First-principles data

PET-MAD-S 1.6+D3(BJ) (machine-learned potential) gives Bi4S3SeTe2 (R3m) (remark: without LO-TO splitting) a highest optical phonon frequency at Γ of 246 cm-1. DFT-PBEsol gives Rh2Cu3Al3 (P-62m) (remark: without LO-TO splitting) a highest optical phonon frequency at Γ of 391 cm-1.